Simulation summary

crystal  system  functional  remark  result
bare (111)-oriented palladium surface  N atom (in C2H6N; bonded to 2 C, and to 2 Pd of the surface) of the adsorbed product of the step SiMe3(NMe2) → SiMe3* + NMe2*, surface concentration Γ = 0.95 nm⁻²  r²SCAN ΔSCF on r²SCAN+rVV10 geometries  not checked against measurements; the product may have lower forms  core-level N 1s binding-energy shift (relative to N bonded to 2 C and Si in gaseous SiMe3(NMe2), after adding the adsorbate-free surface's work function) -0.52 eV; initial-state part of the N 1s shift (relative to N bonded to 2 C and Si in gaseous SiMe3(NMe2), after adding the adsorbate-free surface's work function) 3.43 eV; final-state (screening) part of the N 1s shift (relative to N bonded to 2 C and Si in gaseous SiMe3(NMe2), after adding the adsorbate-free surface's work function) -3.95 eV
reaction Ru(dmpd)2* → Ru(CH3C(CH)CHC(CH2)CH3)(dmpd)* + H* on Ru(0001) precovered with 5.0 H per nm²  1.59 nm² cell, dmpd: 2,4-dimethylpentadienyl  optB88-vdW//rev-vdW-DF2  the same calculation in rev-vdW-DF2 missed its lab check on clean surfaces' barriers; the search may have missed a lower arrangement of the layer; the barrier may be too low, as DFT didn't follow the whole path; no saddle, as the path falls straight to the products  energy of the proposed path's top above the adsorbed reactant 0.21 eV
amorphous In-Ga-Zn oxide (In:Ga:Zn = 3:2:1)  O atom (bonded to 3 In at 2.03 to 2.09 Å), defect-free, quenched sample 1  r²SCAN with semicore states  such values missed their lab check; a learned potential made the glass  quadrupole coupling C_Q of ¹⁷O 5.10 MHz
non-crystalline SiO2 carrying 4.1 OH per nm² of surface  C atom (bonded to 3 H and N; one of 8 alike) of intact adsorbed Zr(NMe2)4, surface concentration Γ = 0.69 nm⁻²  r²SCAN on r²SCAN+rVV10 geometries  one small patch, and a learned potential made the glass; the surface is metastable, as it has a lower form; at best metastable, as a reacted form is lower  Bader charge of C (ground state) 0.35 e; Bader charge of C (with the core hole, counting its charge) -0.79 e; adsorbate's gain of Bader electrons with the core hole (which overstates the charge transfer) 0.10; range of the initial-state C 1s shifts over the like atoms (highest less lowest) 0.48 eV
gas-phase reaction Al(C2H5)Cl2 → Al(CH2)Cl2 + CH3  -  r²SCAN+rVV10//PBE0-D3(BJ)  not checked against measurements  reaction enthalpy at 298 K 317.4 kJ/mol
Ge(100)-(2×1), with one OH and one H on each dimer, and every OH on the same side of the row  Cl atom (no bond to the surface; accepting 2 H bonds from O) of reacted SiMe3Cl (split into C3H9Si (on O) and Cl (with no bond to the surface)), coverage 0.78 per nm²  PBEsol ΔSCF on r²SCAN+rVV10 geometries  its lab check passed, but had no case like this; other products may be lower  core-level Cl 2p3/2 binding energy (from the vacuum level of the adsorbate-free surface, calibrated to one measured line) 202.36 eV
c-BAs  Al at an interstitial site (Al_i), defect charge +1, concentration 1e20 cm⁻³, carrier-phonon scattering not included  r²SCAN + T-matrix and Boltzmann transport  this method missed its lab check on dopants that give free carriers; rough, as its electronic state depends on the k-points  reduction of the lattice thermal conductivity at 300 K 91 %; added thermal resistivity at 300 K 7.3 m K/kW
amorphous HfO2 with 6.7 OH per nm²  reaction O-H* + Hf(NMe2)4 → O-Hf(NMe2)3* + HNMe2 (Hf(NMe2)4 = tetrakis(dimethylamido)hafnium) at a full inhibitor layer of trimethoxy(propyl)silane (bound by Si(nPr)(OMe)3 + H* → SiC5H13O2* + CH4O; 2.5 per nm²), less one molecule per cell,, 1.19 nm² cell, gas at 10 Pa  transition-state theory on optB88-vdW//r²SCAN+rVV10  not checked against measurements; from a constrained structure, not a true saddle; one patch of a glass that a learned potential made; the top may be a constrained point on the way into the layer; with estimated vibrations  Arrhenius activation energy of the reaction from the adsorbed state (250 °C) 0.76 eV; log10 of the rate constant of the reaction from the adsorbed state in s⁻¹ (250 °C) 0.2; log10 of the reverse rate constant in s⁻¹ (250 °C) 7.3; log10 of the reaction probability per collision (250 °C) -8.5